Computed values

Ga2AlBN4 in Pm, no. 6, neutral Al antisite on the Ga site (site 2 of 2), pure-element reservoirs, 32-atom supercell by PBEsol => energy of formation -1.73 eV
ordered Ge0.5Si0.5C in R3m, no. 160 by PET-MAD-S 1.6 (machine-learned potential) => cell volume per atom 11.1 Å³/atom
fct CoPt(110), d_slab = 5.7 Å by r2SCAN => magnetic moment 1.30 μ_B/atom
zinc silicon nitride in R3m, no. 160, neutral Zn antisite on the N site (next to 3 Si and 1 Zn), 28-atom simulation cell by PBEsol => net spin magnetization integrated over the cell 0.924 μB, maximum atom-resolved spin moment 0.063 μB
MgZnSiO4 in Imma, no. 74, substitutional B on the Si site, on 1 of 8 sublattice sites by LDA (remark: doubtful: it includes the strain energy of another functional's geometry) => ΔE_sub 3.94 eV
TaNbO5 in Pmc2_1, no. 26 by r2SCAN0 => theoretical maximum gap around the Fermi energy 4.270 eV, theoretical HOMO-LUMO energy gap ΔE_HL 4.270 eV
In4GaSb2P3 in Cm, no. 8 by PET-OMAD-S (machine-learned potential) => formation energy from the elements -0.13 eV atom⁻¹
RhCuAl4(100) in I422, no. 97, d_slab = 11.9 Å by PBE (remark: doubtful: it includes the strain energy of another functional's geometry) => surface energy σ 1.57 J/m2
ordered W0.75Mo0.25Si2(010) in Cmmm, no. 65, d_slab = 11.7 Å by r2SCAN => work function Φ 4.56 eV
NbSi2 in P3212, neutral Nb vacancy, 27-atom cell by PBEsol (remark: doubtful: the average over energy may be far from the value at the Fermi level itself, and can even change the other way) => electronic density of states near the Fermi level (within about 0.4 eV) 0.333 states/eV per atom
NiAsSe(001) in P2_13, no. 198, d_slab = 11.8 Å by PBE => mean NN distance 2.394 Å, slab thickness between the outermost nuclei 10.31 Å, shortest interatomic contact 2.342 Å
PtAsCu6 in Fm-3m, no. 225, substitutional Cd on the Pt site, on 1 of 4 sublattice sites by PBE => electronic density of states near the Fermi level (within about 0.4 eV) 0.377 states/eV per atom
CsZrBr3(10-10) in P6_3/mmc, no. 194, d_slab = 20.7 Å by PBEsol => work function Φ 2.67 eV
MgZnSe2 in R3m, (11-20) surface, 16.6 Å film by r2SCAN => E_vac − E_VBM 6.17 eV
PdPt5GeSi5 in P4mm, neutral Si vacancy (site 3 of 5), 48-atom cell, from the pure elements by r2SCAN => energy of formation 0.40 eV
TiTaC2 in P4/mmm, no. 123, substitutional Mn on the Ti site, on 1 of 8 sublattice sites by r2SCAN => lattice constant a 3.119 Å, cell parameter along the c axis 4.386 Å, ⟨d_NN⟩ (dopant site, 6-fold coordination) 2.189 Å, volumetric strain based on volume per atom -0.265 %
ordered Hf0.5Zr0.5Mo2 in F-43m, no. 216 by PBE => electronic density of states near the Fermi level (within about 0.4 eV) 0.601 states/eV per atom
NaAgSc2Se4 in P4/mmm, no. 123 by r2SCAN => cell volume per atom 21.4 Å³/atom
Cs2PtH6 in Fm-3m, no. 225, substitutional Fe on the Pt site, on 1 of 4 sublattice sites by PBEsol => net spin magnetization integrated over the cell 2 μB, maximum atom-resolved spin moment 2.045 μB
ZrTi3Co4Sb4 in P-43m, no. 215 by PBEsol => formation energy from the elements -0.73 eV atom⁻¹
HfSeTe in P3m1, no. 156 by PBE+D3(BJ) => cell volume per atom 26.5 Å³/atom
titanium dioxide in Cmmm, no. 65, substitutional Bi on the Ti site (site 2 of 2), +3% biaxial strain in the (110) plane, 1/8 doping by PBE (remark: doubtful: it includes the strain energy of another functional's geometry) => ΔE_sub 7.31 eV
β-lead fluoride(111), d_slab = 13.6 Å by PBEsol => E_vac − E_VBM 6.55 eV
TiSiC2 in P3m1, no. 156, substitutional As on the C site (site 6 of 8), on 1 of 24 sublattice sites by PBEsol => lattice constant a 3.208 Å, cell parameter along the c axis 21.37 Å, ⟨d_NN⟩ (dopant site, 4-fold coordination) 2.344 Å, volumetric strain based on volume per atom 2.896 %